Simulation summary

a-InGaZnO4 (low density, 5.53 g/cc), O atom (neighbours Zn at 1.83 Å (which has 3 O), Ga at 1.84 Å (4 O), In at 2.15 Å (6 O); 3.07 Å from the defect) at an O vacancy (charge +2; the missing O was bonded to 1 Ga and 3 Zn; nearest metals Ga at 2.3 Å, Zn at 2.6 Å, Zn at 3.1 Å, Zn at 3.5 Å and Ga at 3.6 Å)
functional: HSE06 on r²SCAN geometries
remark: such values missed their lab check; a learned potential made the glass
¹⁷O quadrupolar coupling constant C_Q: 3.93 MHz
EFG tensor asymmetry: 0.61